We ran DFT (PBEsol) on Ca4MgTe5 (11-20) (space group R-3m, No. 166) (4.4 Å film) and found that its surface energy is 0.52 J/m².